1T-PtS2 (P-3m1) (at 3 GPa) was studied in r2SCAN+D3(BJ), where its theoretical smallest direct gap equals 0.853 eV.